Calculations on AuCa2N [R3m] with PET-MAD-S 1.6 (machine-learned potential) yield a single-crystal elastic constant C44 of 30.08 GPa, a Poisson's ratio from the Hill-averaged bulk and shear moduli of 0.281, an aggregate compressional wave velocity VP of 4.156 km/s, a polycrystalline shear wave velocity of 2.294 km/s and an elastic-constant Debye temperature TD of 279.9 K. Calculations on TiCuCoAl [F-43m] with HSE06 (remark: doubtful: a missing or small moment may come from starting with too little spin, or none) yield a single-crystal elastic constant C44 of 100.3 GPa. With PBEsol, we obtain for Hg5S2Se2Te [R3m] a single-crystal elastic constant C44 of 11.83 GPa, a Poisson's ratio from the Hill-averaged bulk and shear moduli of 0.374, an aggregate compressional wave velocity VP of 2.977 km/s, a polycrystalline shear wave velocity of 1.336 km/s and an elastic-constant Debye temperature TD of 146.9 K. With PBEsol, we obtain for InIrFeTi [F-43m] a single-crystal elastic constant C44 of 105.5 GPa, a Poisson's ratio from the Hill-averaged bulk and shear moduli of 0.311, an aggregate compressional wave velocity VP of 5.336 km/s, a polycrystalline shear wave velocity of 2.792 km/s and an elastic-constant Debye temperature TD of 381.4 K. Calculations on RhVTi2 [P4/mmm] with PET-OMat-S (machine-learned potential) yield a single-crystal elastic constant C44 of 73.98 GPa, a Poisson's ratio from the Hill-averaged bulk and shear moduli of 0.337, an aggregate compressional wave velocity VP of 5.824 km/s, a polycrystalline shear wave velocity of 2.890 km/s and an elastic-constant Debye temperature TD of 392.2 K. With SevenNet-l3i5 (machine-learned potential), we obtain for MnRb2Cl5Br [I4mm] a single-crystal elastic constant C44 of 6.66 GPa, a Poisson's ratio from the Hill-averaged bulk and shear moduli of 0.307, an aggregate compressional wave velocity VP of 2.469 km/s, a polycrystalline shear wave velocity of 1.303 km/s and an elastic-constant Debye temperature TD of 140.0 K. With PET-OMAD-S (machine-learned potential), we obtain for Sc2PSe [P4/mmm] a single-crystal elastic constant C44 of 37.68 GPa, a Poisson's ratio from the Hill-averaged bulk and shear moduli of 0.234, an aggregate compressional wave velocity VP of 6.077 km/s, a polycrystalline shear wave velocity of 3.579 km/s and an elastic-constant Debye temperature TD of 444.2 K. Calculations on MgCu2Zn [Fm-3m] with LDA yield a single-crystal elastic constant C44 of 85.12 GPa and a Poisson's ratio from the Hill-averaged bulk and shear moduli of 0.344. Calculations on Zn2CdMgS4 [R3m] with PET-MAD-S 1.6 (machine-learned potential) yield a single-crystal elastic constant C44 of 18.87 GPa, a Poisson's ratio from the Hill-averaged bulk and shear moduli of 0.341, an aggregate compressional wave velocity VP of 5.049 km/s, a polycrystalline shear wave velocity of 2.479 km/s and an elastic-constant Debye temperature TD of 297.0 K. With PBEsol, we obtain for CuWTaTi [F-43m] a single-crystal elastic constant C44 of 88.41 GPa, a direction-averaged ωp of 4.698 eV, a direction-averaged ρλ of 8.611 10⁻¹⁶ Ω m², a Poisson's ratio from the Hill-averaged bulk and shear moduli of 0.352, an aggregate compressional wave velocity VP of 4.718 km/s and a polycrystalline shear wave velocity of 2.252 km/s. With PET-MAD-S 1.6 (machine-learned potential), we obtain for CsRbNa2S2 [P4mm] a single-crystal elastic constant C44 of 10.63 GPa, a Poisson's ratio from the Hill-averaged bulk and shear moduli of 0.276, an aggregate compressional wave velocity VP of 3.547 km/s, a polycrystalline shear wave velocity of 1.974 km/s and an elastic-constant Debye temperature TD of 213.4 K. Calculations on NiMo2 [I4/mcm] with PET-OMat-S (machine-learned potential) yield a single-crystal elastic constant C44 of 86.51 GPa, a Poisson's ratio from the Hill-averaged bulk and shear moduli of 0.357, an aggregate compressional wave velocity VP of 5.752 km/s, a polycrystalline shear wave velocity of 2.714 km/s and an elastic-constant Debye temperature TD of 376.1 K. Calculations on InVAsF6 [P3] with PBEsol yield a single-crystal elastic constant C44 of 2.90 GPa, a largest single-site spin moment (m_max) of 2.260 μB, a Poisson's ratio from the Hill-averaged bulk and shear moduli of 0.283, an aggregate compressional wave velocity VP of 2.361 km/s, a polycrystalline shear wave velocity of 1.298 km/s and an elastic-constant Debye temperature TD of 162.5 K. With PET-MAD-S 1.6 (machine-learned potential), we obtain for Ti4CN2 [I-4m2] a single-crystal elastic constant C44 of 137.2 GPa, a Poisson's ratio from the Hill-averaged bulk and shear moduli of 0.217, an aggregate compressional wave velocity VP of 8.880 km/s, a polycrystalline shear wave velocity of 5.339 km/s and an elastic-constant Debye temperature TD of 790.9 K. With PBEsol, we obtain for L12 Ir3Zr a single-crystal elastic constant C44 of 219.9 GPa, a Poisson's ratio from the Hill-averaged bulk and shear moduli of 0.265, an aggregate compressional wave velocity VP of 5.340 km/s, a polycrystalline shear wave velocity of 3.021 km/s and an elastic-constant Debye temperature TD of 403.8 K. With PET-OMAD-S (machine-learned potential), we obtain for Ga4InSb5 [I-4] a single-crystal elastic constant C44 of 32.50 GPa, a Poisson's ratio from the Hill-averaged bulk and shear moduli of 0.278, a calculated Vickers hardness (empirical relation) of 3.672 GPa, an aggregate compressional wave velocity VP of 3.751 km/s, a polycrystalline shear wave velocity of 2.081 km/s and an elastic-constant Debye temperature TD of 223.0 K. Calculations on Th2As2Se [P-3m1] with LDA+SOC yield a single-crystal elastic constant C44 of 40.93 GPa, a Poisson's ratio from the Hill-averaged bulk and shear moduli of 0.404, an aggregate compressional wave velocity VP of 3.595 km/s, a polycrystalline shear wave velocity of 1.443 km/s and an elastic-constant Debye temperature TD of 164.2 K. With PET-OMAD-S (machine-learned potential), we obtain for CuAg2Pt3 [P-3m1] a single-crystal elastic constant C44 of 33.72 GPa, a Poisson's ratio from the Hill-averaged bulk and shear moduli of 0.356, an aggregate compressional wave velocity VP of 4.074 km/s, a polycrystalline shear wave velocity of 1.925 km/s and an elastic-constant Debye temperature TD of 262.1 K. Calculations on CdBa2F6 [P-3m1] with SevenNet-0+D3(BJ) (machine-learned potential) yield a single-crystal elastic constant C44 of 35.68 GPa, a Poisson's ratio from the Hill-averaged bulk and shear moduli of 0.318, an aggregate compressional wave velocity VP of 4.236 km/s, a polycrystalline shear wave velocity of 2.188 km/s and an elastic-constant Debye temperature TD of 287.3 K. Calculations on AgRbH3 [I4/mmm] with PET-OMat-S (machine-learned potential) yield a single-crystal elastic constant C44 of 13.30 GPa, a Poisson's ratio from the Hill-averaged bulk and shear moduli of 0.195, an aggregate compressional wave velocity VP of 2.506 km/s, a polycrystalline shear wave velocity of 1.542 km/s and an elastic-constant Debye temperature TD of 199.6 K. Calculations on Zn2Pt2LaMg [P-3m1] with SevenNet-0 (machine-learned potential) yield a single-crystal elastic constant C44 of 12.48 GPa, a Poisson's ratio from the Hill-averaged bulk and shear moduli of 0.418, an aggregate compressional wave velocity VP of 3.359 km/s, a polycrystalline shear wave velocity of 1.263 km/s and an elastic-constant Debye temperature TD of 158.5 K. Calculations on HfNiSi [P4/nmm] with PET-OMat-S (machine-learned potential) yield a single-crystal elastic constant C44 of 101.3 GPa, a Poisson's ratio from the Hill-averaged bulk and shear moduli of 0.277, an aggregate compressional wave velocity VP of 5.321 km/s, a polycrystalline shear wave velocity of 2.957 km/s and an elastic-constant Debye temperature TD of 398.6 K. With rigid-ion Morse (force field), we obtain for Sc4Ba3O9 [R-3m] a single-crystal elastic constant C44 of 45.67 GPa, a Poisson's ratio from the Hill-averaged bulk and shear moduli of 0.288, an aggregate compressional wave velocity VP of 6.420 km/s, a polycrystalline shear wave velocity of 3.502 km/s and an elastic-constant Debye temperature TD of 476.0 K. Calculations on Ti3NbC2 [R-3m] with MACE-MPA-0 (machine-learned potential) yield a single-crystal elastic constant C44 of 22.66 GPa, a Poisson's ratio from the Hill-averaged bulk and shear moduli of 0.358, an aggregate compressional wave velocity VP of 6.473 km/s, a polycrystalline shear wave velocity of 3.046 km/s and an elastic-constant Debye temperature TD of 429.1 K. Calculations on Zr3Ti3Ge2P [P-62m] with PET-OMat-S (machine-learned potential) yield a single-crystal elastic constant C44 of 102.8 GPa, a Poisson's ratio from the Hill-averaged bulk and shear moduli of 0.241, an aggregate compressional wave velocity VP of 6.269 km/s, a polycrystalline shear wave velocity of 3.663 km/s and an elastic-constant Debye temperature TD of 464.9 K. With PET-OMat-S (machine-learned potential), we obtain for PdTiTe4 [P-3m1] a single-crystal elastic constant C44 of 11.07 GPa, a Poisson's ratio from the Hill-averaged bulk and shear moduli of 0.338, an aggregate compressional wave velocity VP of 2.668 km/s, a polycrystalline shear wave velocity of 1.321 km/s and an elastic-constant Debye temperature TD of 147.1 K. Calculations on Cu5AuPt2 [I4/mmm] with PET-OMAD-S (machine-learned potential) yield a single-crystal elastic constant C44 of 85.00 GPa, a Poisson's ratio from the Hill-averaged bulk and shear moduli of 0.354, an aggregate compressional wave velocity VP of 4.163 km/s, a polycrystalline shear wave velocity of 1.978 km/s and an elastic-constant Debye temperature TD of 281.2 K. Calculations on Mg2Pd3Zn [P4/mmm] with SevenNet-0 (machine-learned potential) (remark: doubtful: it relaxed to a cell whose proportions differ from the given one's by over 8%) yield a single-crystal elastic constant C44 of 42.88 GPa, a Poisson's ratio from the Hill-averaged bulk and shear moduli of 0.407, an aggregate compressional wave velocity VP of 4.254 km/s, a polycrystalline shear wave velocity of 1.685 km/s and an elastic-constant Debye temperature TD of 227.4 K. With PET-OMat-S+D3(BJ) (machine-learned potential), we obtain for Al5Ga2N7 [R3m] a single-crystal elastic constant C44 of 105.0 GPa, a Poisson's ratio from the Hill-averaged bulk and shear moduli of 0.241, a calculated Vickers hardness (empirical relation) of 18.21 GPa, an aggregate compressional wave velocity VP of 9.267 km/s, a polycrystalline shear wave velocity of 5.415 km/s and an elastic-constant Debye temperature TD of 810.4 K. With MACE-MPA-0 (machine-learned potential), we obtain for NiRuLaP2 [I-4m2] a single-crystal elastic constant C44 of 33.19 GPa, a Poisson's ratio from the Hill-averaged bulk and shear moduli of 0.326, an aggregate compressional wave velocity VP of 4.793 km/s, a polycrystalline shear wave velocity of 2.433 km/s and an elastic-constant Debye temperature TD of 315.3 K. Calculations on Mo5TiGe2 [P-4m2] with MACE-MPA-0 (machine-learned potential) yield a single-crystal elastic constant C44 of 88.91 GPa, a Poisson's ratio from the Hill-averaged bulk and shear moduli of 0.310, an aggregate compressional wave velocity VP of 6.516 km/s, a polycrystalline shear wave velocity of 3.417 km/s and an elastic-constant Debye temperature TD of 458.4 K. With PET-OMAD-S+D3(BJ) (machine-learned potential), we obtain for Be2LiKP2 [P-3m1] a single-crystal elastic constant C44 of 33.73 GPa, a Poisson's ratio from the Hill-averaged bulk and shear moduli of 0.170, an aggregate compressional wave velocity VP of 7.338 km/s, a polycrystalline shear wave velocity of 4.629 km/s and an elastic-constant Debye temperature TD of 605.5 K.